HSE06 on r2SCAN geometries predicts that an In atom (with a share of the trapped electrons; neighbours O at 2.11, 2.19 and 2.19 Å; nearest metal Zn at 2.60 Å; 2.87 Å from the defect) at interstitial H (charge -1; as a hydroxyl; nearest metals Ga at 2.5 Å, Zn at 2.7 Å, Ga at 2.8 Å, Zn at 2.9 Å and In at 2.9 Å) in amorphous multicomponent oxide with In, Ga and Zn cations in a mole ratio of 1:3:6 (remark: such values missed their lab check, which had only other elements; a learned potential made the glass; metals trap two of the electrons, and in HSE06 such forms are almost never as stable as charge +1; includes a lasting rearrangement of the glass) has a ¹¹⁵In quadrupolar coupling constant C_Q of -402 MHz and an electric-field-gradient (EFG) asymmetry η of 0.28.
r2SCAN meta-GGA predicts that interstitial Cr in bixbyite In2O3 (Ia-3) (in the lowest form on its migration path) (remark: depends on the cell's size; a rival form or path lies close; the supercell may bias an open shell's anisotropy; not checked against measurements) has a lowest principal value of the elastic dipole tensor for q = +3, E$_F$ = E$_{VBM}$ (positive = expansive) of 8.9 eV, an intermediate principal value of the elastic dipole tensor (positive = expansive) for charge state +3, Fermi level at the VBM of 8.9 eV and a largest principal value of the elastic dipole tensor in charge state +3 with the Fermi level at the VBM (positive for lattice expansion) of 15.2 eV.
RPBE predicts that a 5-atom Nb cluster on bare cubic TaN(100), distorted (unreacted with the surface) (remark: the same calculation in r2SCAN+rVV10 missed its lab check; rests on an intact structure that is metastable against reacting with the surface; a soft, vacancy-free slab, unlike the real crystal) has an energy of the heaped or upright form relative to the flat-lying form of 0.20 eV.
a mean-field microkinetic model on optB88-vdW//rev-vdW-DF2 (worse than guessing on published processes) gives thermal ALD of Rh on Rh(211) from Rh(EtCp)(chd), then CH3OH (doses: 10 Pa for 2 s then 100 Pa for 10 s, with 5 s purges, chd: 1,3-cyclohexadiene) (remark: this model missed its lab check; every site acts as a step edge in the model; the precursor already loosens a ligand as it lands; the model has no sink for the precursor's carbon, so any that stays limits growth; no growth of Rh, with solid C favoured; that may be false, as this functional puts deposition too far uphill) a net Rh loading per cycle at T = 100 °C of 0.00 atoms/nm², a net Rh loading per cycle at T = 200 °C of 0.00 atoms/nm², a net Rh loading per cycle at T = 300 °C of 0.00 atoms/nm² and a net Rh loading per cycle at T = 400 °C of 0.00 atoms/nm².
r2SCAN meta-GGA gives an In atom (bonded to 6 O; 3.04 Å from the defect) at interstitial H (charge -1; as a hydroxyl; nearest metals Zn at 2.5 Å, Zn at 2.7 Å, In at 2.8 Å, In at 2.8 Å and In at 3.0 Å) in amorphous In-Zn oxide (In:Zn = 1:1) (remark: not checked against measurements; a learned potential made the glass; it may ionize in a larger cell; metals trap two of the electrons, and in HSE06 such forms are almost never as stable as charge +1; without the cell's charged background, about 0.2 eV higher per unit of positive charge; with the core hole its sign may differ) an initial-state contribution to the In 1s binding energy shift from the average over In atoms in the defect-free film of -0.22 eV and an In 1s binding energy shift in the initial-state approximation, relative to the same atom without the defect of 0.01 eV.
PBEsol on r2SCAN geometries gives the Mg$_{\mathrm{Zr}}$ defect in ZrSi$_2$ (Cmcm, No. 63) (remark: not checked against measurements) a solution energy of Mg relative to bulk Mg and bulk Zr of 2.91 eV.
PBEsol + defect scattering theory predicts that interstitial C next to a vacancy of Al in Al3Lu (Pm-3m) (remark: not checked against measurements) has a Δρ$_0$/c in the dilute limit of 17.8 μΩ cm per at.%.
LAK on r2SCAN geometries predicts that a Zn atom (bonded to 4 O; 3.80 Å from the defect) at interstitial H (charge -1; as a hydroxyl; nearest metals Zn at 2.4 Å, In at 2.4 Å, Zn at 2.4 Å, In at 2.5 Å and Zn at 2.9 Å) in amorphous In-Ga-Zn oxide (In:Ga:Zn = 5:1:6) (remark: such values missed their lab check; a learned potential made the glass; the structure isn't a minimum in HSE06; it may ionize in a larger cell; metals trap two of the electrons, and in HSE06 such forms are almost never as stable as charge +1) has a ⁶⁷Zn quadrupolar coupling constant C_Q of -23.2 MHz.
DD-PBE0 on r2SCAN geometries gives an extra Mo atom in amorphous ZrSiO4 (Fermi level at mid-gap) (remark: not checked against measurements; a learned potential made the glass; a higher charge may be more stable) a stable charge state q of 3 e.
HSE06 on r2SCAN+rVV10 geometries gives monoclinic (P21/c) ZrO2 with La on 3.12% of the cation sites and V on 3.12% of the cation sites (stress-free, one quasi-random Zr30LaVO64 cell) (remark: not checked against measurements) a highest occupied energy level vs. that of the polar Pca2_1 polymorph, aligned on the anions of 0.00 eV and an E$_{CBM}$ − E$_{CBM}$(polar Pca21 phase), aligned at the anions of -0.01 eV.
BEEF-vdW on rev-vdW-DF2 geometries predicts that an ordered monolayer of the phosphonic acid C8H19O3P (R-PO(OH)2 → RPO3H* + H*, R = octyl, H* on a surface anion) on pristine (100) face of MgO (grafting density 3.79 molecules/nm², 1 per simulation cell) (remark: not checked against measurements) has a ΔE$_{rxn}$ per molecule (vs uncoated surface + gas, negative if favourable) of -2.22 eV.
r2SCAN meta-GGA predicts that P replacing Al at the coincidence interface of RuAl(110) with O-terminated α-quartz SiO$_2$(0001) (area per solute 1.26 nm², supercell with 10:6 surface cells, rotation angle 0°, in-plane strains in SiO$_2$ of 1.1% and -1%) (remark: not checked against measurements; an idealized interface, with no sites tried inside the SiO2; the partner has distorted; may not be fully relaxed; the host has moments that may be an artifact; the interface was relaxed in a higher electronic state; the conductor would break within itself first; the fracture surfaces are metastable; the bare oxygen-rich face may have a lower form) has a free-surface segregation energy (substitutional, bulk RuAl reference, solute on the RuAl fracture face, negative = binding) of -0.58 eV.
PBE0-D3(BJ)/SMD//B3LYP-D4 predicts that the H$_3$PO$_4$-aided breaking of the Si-Si bond by H2O under aqueous conditions in silicon modeled as the cluster SiH(OH)$_2$-SiH$_3$ (adduct-free direct pathway, 1 M etchant, 3 added explicit waters) (remark: this method missed its lab check) has a ΔG of the reactant complex vs. separated reactants (25 °C) of 14.2 kJ/mol, a ΔG‡ relative to separated reactants (Si-O forming, Si-Si breaking, 2 H transfers, 25 °C) of 96.7 kJ/mol and a free energy of the product complex with respect to the isolated reactants at 25 °C of -81.6 kJ/mol.
r2SCAN meta-GGA predicts that an O atom (bonded to 1 In and 2 Ga; 3.26 Å from the defect) at interstitial H (charge -1; as a hydroxyl; nearest metals Ga at 2.4 Å, In at 2.6 Å, Ga at 2.7 Å, Ga at 2.9 Å and Ga at 2.9 Å) in amorphous ternary oxide containing indium and gallium in a mole ratio of 1 to 5 (remark: not checked against measurements; a learned potential made the glass; metals trap two of the electrons, and in HSE06 such forms are almost never as stable as charge +1; without the cell's charged background, about 0.2 eV higher per unit of positive charge; with the core hole its sign may differ) has an initial-state contribution to the O 1s binding energy shift from the average over O atoms in the defect-free film of -0.05 eV and an O 1s binding energy shift in the initial-state approximation, relative to the same atom without the defect of -0.02 eV.
DFT-LDA predicts that layered hexagonal phase of GaN containing beryllium at 8.33% and silicon at 8.33% of the cation sites, constrained to stay flat (zero external stress, random alloy modelled by one Ga$_{40}$Be$_4$Si$_4$N$_{48}$ SQS) (remark: the same calculation in HSE06 missed its lab check) has a calculated electronic band gap (counting any defect levels) of 1.80 eV.
transition-state theory on ωB97M-V//r2SCAN+rVV10 predicts that the reaction S-H* + AlMe3 → S-AlMe2* + CH4 (first ligand exchange) on sphalerite-type ZnS(110) carrying one H$_2$S per surface Zn atom, one in three dissociated to SH and H (periodic surface cell, 1.22 nm²) (remark: r2SCAN+rVV10 missed its lab check on barriers; the reference surface relaxed to a lower form) has a log10 of the rate constant in s⁻¹ from the adsorbed state at 100 °C of 7.5, a log10 of the rate constant in s⁻¹ from the adsorbed state at 200 °C of 8.5, a log10 of the rate constant in s⁻¹ from the adsorbed state at 300 °C of 9.2 and a log10 of the rate constant in s⁻¹ from the adsorbed state at 400 °C of 9.6.
harmonic transition-state theory on optB88-vdW//rev-vdW-DF2 predicts that the elementary step SiHCl$_3$* → SiCl$_3$* + H* on CoSi$_2$(111) (Si termination) with CH$_2$CHCH$_2$ pre-adsorbed at 6.3 per nm² (cell cross-section 1.12 nm^2) (remark: the same calculation in rev-vdW-DF2 missed its lab check on clean surfaces' barriers; the barrier may be too high, as the path starts above the reactants' lowest state; the surface itself rearranges; the layer rearranges into a higher form than its reference, and a lower one may exist; the search may have missed a lower arrangement of the layer; the barrier may be too low, as DFT didn't follow the whole path; may be too fast, as any rise to the separated fragments isn't counted) has a log10 of the reactive uptake coefficient at 300 °C, excluding site blocking by the layer of -16.1.
HSE06 hybrid DFT gives the Ge$_{\mathrm{Ga}}$–Fe$_{\mathrm{Ga}}$ center in β-Ga$_2$O$_3$ (C2/m, No. 12) (charge 0, spin 2, on the Ga site with 4 O at a mean 1.84 Å and the Ga site with 6 O at a mean 2.00 Å, about C1 symmetry, nucleus: O with 1 Ge at 1.73 Å, 1 Ga at 1.97 Å and 1 Fe at 2.13 Å, 2.13 Å from the atom with the most spin) an oxygen-17 hyperfine interaction tensor eigenvalue closest to zero of -9.59 MHz, a ¹⁷O A-tensor eigenvalue of intermediate magnitude of -10.7 MHz, a principal component of A(¹⁷O) with the largest absolute value of -14.8 MHz and a core spin-polarisation contribution to A$_{iso}$(¹⁷O) of 0.85 MHz.
PBEsol on HSE06 geometries predicts that the Fe$_{\mathrm{Ga}}$–As$_{\mathrm{N}}$ center in wurtzite GaN (charge +1, spin 2, about C3v symmetry, nucleus: As with 1 Fe at 2.30 Å and 3 Ga at 2.32 Å, part of the defect, 2.3 Å from the atom with the most spin) (remark: may be spin-contaminated; the isotropic part lacks core polarization; in a test radical the isotropic part was over 25% off the all-electron value) has an isotropic hyperfine coupling to arsenic-75 of -0.40 MHz and a ⁷⁵As anisotropic hyperfine constant b (A∥ = a + 2b) of -17.3 MHz.
HISS gives the near-interface V_Ga-3H complex at Al$_2$O$_3$ on GaN(0001) (at a depth of 0.8 Å in GaN, measured from interface 1 between its Ga face (0001) and Al$_2$O$_3$) (remark: one site in one model; the defect moves or rebonds away from this site; includes a wider rearrangement of the stack; an unsure charge correction; its depth differs with its charge; the same calculation in HSE06 missed its lab check) a +6/+5 CTL relative to the GaN VBM of 0.66 eV and a +5/0 CTL relative to the GaN VBM of 1.00 eV.
LAK with a full core hole on r2SCAN geometries gives an O atom (neighbours Ga at 1.75 Å (which has 3 O), Zn at 1.98 Å (4 O), In at 2.25 Å (6 O); 3.41 Å from the defect) at an O vacancy (charge +2; the missing O was bonded to 2 In and 1 Ga; nearest metals Ga at 2.4 Å, In at 2.4 Å, In at 2.4 Å, Zn at 3.0 Å and In at 3.6 Å) in amorphous In-Ga-Zn oxide (In:Ga:Zn = 1:2:1) (1 eV broadening, energy scale calibrated to ZnO's measured peak) (remark: such values missed their lab check; a learned potential made the glass) an oxygen K-edge photoabsorption onset (defined by σ reaching 0.25 Mb) of 530.28 eV, a spectral centroid E$_c$ of the oxygen K-edge absorption in the range 528 to 548 eV of 538.18 eV, a 1st peak energy in O K-XANES (of 4 peaks) of 530.8 eV, an O K-edge NEXAFS peak energy (2nd peak out of 4) of 534.6 eV, a photon energy at the 3rd of 4 O K-edge absorption maxima of 537.9 eV and an O K-edge XAS peak position (4th of 4 peaks) of 543.9 eV.
r2SCAN+rVV10//rev-vdW-DF2 predicts that Al(C2H5) adsorbed on Al-terminated NiAl(100) (remark: the same calculation in rev-vdW-DF2 missed its lab check) has an energy of formation from Al(s), CH$_4$(g) and H$_2$(g) of 0.34 eV.
rev-vdW-DF2 predicts that the band of the In-Cl stretch of Cl bonded to In (one mode per cell) at the reacting site after the step MoO2Cl2 → MoO2Cl* + Cl* on bare (110) facet of InAs (supercell cross-section 1.6 nm²) (remark: not checked against measurements; the product may have lower forms) has an IR intensity per cell from the dynamic dipole normal to the surface of 5.4 km/mol.
r2SCAN ΔSCF on r2SCAN+rVV10 geometries gives a surface O atom (bonded to 2 Zr, and to Ti of the adsorbate; 0.9 Å below the adsorbate-free surface's top heavy atom; one of 2 alike) beside the adsorbed product of the step O-H* + Ti(OiPr)4 → O-Ti(OiPr)3* + iPrOH on hydroxylated monoclinic ZrO2(001), with 7.5 bridging OH per nm² (coverage 0.93 per nm²) (remark: its lab check passed, but had no case like this; the product may have lower forms) an O 1s BE (vs. E$_{vac}$ of the adsorbate-free surface, one-point calibration to experiment) of 534.63 eV, a ΔE$_B$(O 1s) relative to the substrate line of -0.39 eV, an O 1s core-level shift excluding final-state screening, relative to the same line of the substrate of -0.40 eV and a screening component of the substrate-referenced oxygen 1s binding-energy shift of 0.01 eV.
RPBE on rescaled rev-vdW-DF2 geometries predicts that the Pd_Al defect in the first atomic plane of the Al-terminated (001) facet of θ-CuAl$_2$ (palladium relaxes away from the ideal site) (remark: the same calculation in rev-vdW-DF2 missed its lab check on pure metals) has a substitutional energy of Pd at the Al site (μ_Pd and μ_Al from the pure solids) of -0.87 eV and an energy of segregation from the corresponding site 4.7 Å deep to this site (negative if favorable) of -0.06 eV.
PBEsol on HSE06 geometries gives a Si vacancy (charge -2; 7.7 Å into the Si from the interface; nearest its centre are Si at 1.1 Å, Si at 2.1 Å and Si at 2.1 Å) in a stack of SiO$_2$/Si(001) stack compressed biaxially by 1.5% (remark: atoms' shifts narrowly missed their lab check; one small model of the interface) an initial-state contribution to the defect-induced Si 2p binding-energy shift of an atom 1.1 Å from the defect's center of 0.37 eV, an initial-state Si 2p BE shift due to the defect for the atom with the 3rd highest of 3 distinct values 2.1 Å from its center of -0.71 eV, a defect-induced Si 2p core-level binding energy shift (initial-state approximation, single atom at 2.1 Å from the defect centre, 2nd highest in value of 3 groups there) of -0.64 eV, a defect-induced Si 2p BE shift without final-state effects (one atom 2.1 Å from the defect center, maximum signed value of the 3 site types there) of -0.54 eV, an initial-state Si 2p core-electron binding energy shift (ΔCEBE) induced by the defect on one atom lying 3.4 Å from its centre, the lower in value of 2 classes at that radius of -0.60 eV and a defect-induced Si 2p XPS binding energy shift in the initial-state approximation for the one atom of the higher-valued of 2 types located 3.4 Å from the center of the defect of -0.52 eV.
r2SCAN meta-GGA gives an O atom (bonded to 3 Ga and 1 Zn; to 2 Ga and 1 Zn without the defect; 2.32 Å from the defect) at an O vacancy holding one H (charge -1; as H on metal; the missing O was bonded to 3 Ga; nearest metals Ga at 1.8 Å, Ga at 1.8 Å, Ga at 2.5 Å, Ga at 3.4 Å and Ga at 3.7 Å) in amorphous ternary oxide containing gallium and zinc in a mole ratio of 5 to 1 (remark: such values missed their lab check; a learned potential made the glass; metals trap two of the electrons) an oxygen-17 quadrupolar coupling C_Q of 1.90 MHz and an electric-field-gradient (EFG) asymmetry η of 0.60.
HSE06 on r2SCAN geometries gives an O atom (bonded to 2 Ga and 2 Zn; 3.61 Å from the defect) at an O vacancy holding two H (charge +2; as one H on metal and a hydroxyl; the missing O was bonded to 1 Ga and 3 Zn; nearest metals Ga at 1.7 Å, Zn at 2.3 Å, Zn at 2.8 Å, Zn at 3.0 Å and Zn at 3.4 Å) in amorphous ternary oxide containing gallium and zinc in a mole ratio of 1 to 2 (remark: such values missed their lab check; a learned potential made the glass) an oxygen-17 quadrupolar coupling C_Q of 1.52 MHz.
DD-RSH-CAM gives the W$_{\mathrm{Sc}}$ defect in cubic Sc$_2$O$_3$ (substitutional site 8a, coordination number 6 with O ligands, mean bond length at the site 2.12 Å) (remark: spin-orbit coupling matters here, and is left out; less sure for a partly filled d or f shell; a charge may not be stable; the host's gap may be too wide) a (−1/−3) level relative to the valence band maximum of 7.07 eV and a (−1/−3) level's depth below the conduction band minimum of 0.21 eV.
DD-RSH-CAM predicts that the As$_{\mathrm{La}}$ defect in rhombohedral LaAlO$_3$ has a maximum stable charge state, q$_{max}$ of 2 e and a lowest charge state that is stable of -2 e.
PBEsol ΔSCF on r2SCAN geometries gives a Hf atom (bonded to 5 O at 2.05 to 2.27 Å and 1 H at 2.22 Å; bonded to the added H; 2.0 Å into the orthorhombic Hf0.5Zr0.5O2 from the electrode's outer plane that the polarization points towards) at interstitial H (1.4 Å outside the electrode's outer plane that the polarization points towards) in a stack of orthorhombic Hf$_{0.5}$Zr$_{0.5}$O$_2$ film between (001)-oriented tungsten electrodes (remark: atoms' shifts narrowly missed their lab check; one small model of the interface; a final state screened by an electron from the metal, up to 1 eV under the poorly screened one; the oxide's binding energies are probably too high) a Hf 4f BE shift vs. HfF$_4$(g) (solid from E$_F$, gas from E$_{vac}$) of -9.29 eV.
transition-state theory on HSE06-D3(BJ)//r2SCAN+rVV10 gives the reaction O-SnBr3* + NH3 → O-SnBr2(NH2)* + HBr (co-reactant's ligand exchange; following O-H* + SnBr4 → O-SnBr3* + HBr; the grafted Sn is bonded to one O of the surface) on α-cristobalite SiO$_2$(101) with a single-silanol surface concentration of 4.9 × 10¹⁴ cm⁻² (slab area 1.63 nm² per cell) (remark: r2SCAN+rVV10 missed its lab check on barriers; the products lie above the transition state) a log10 reaction rate (s⁻¹ per free site, from the gas, 1 Torr, 300 °C) of -0.5, a log10 reaction rate (s⁻¹ per free site, from the gas, 1 Torr, 400 °C) of -0.3, a log10 of the rate constant (s⁻¹) for reaction from the adsorbed state at 100 °C of -4.7, a log10 of the rate constant (s⁻¹) for reaction from the adsorbed state at 200 °C of -1.1, a log10 of the rate constant (s⁻¹) for reaction from the adsorbed state at 300 °C of 1.3 and a log10 of the rate constant (s⁻¹) for reaction from the adsorbed state at 400 °C of 2.9.